* Au<sub>2</sub>In<sub>3</sub>Sb<sub>2</sub> in Fmm2: PBEsol near-Fermi-level density of states (DOS, window half-width ≈ 0.2 eV) 0.431 states/eV per atom
* Mn<sub>4</sub>AgC<sub>2</sub>As in P-6m2: vdW-DF-cx (remark: doubtful) near-Fermi-level density of states (DOS, window half-width ≈ 0.2 eV) 0.547 states/eV per atom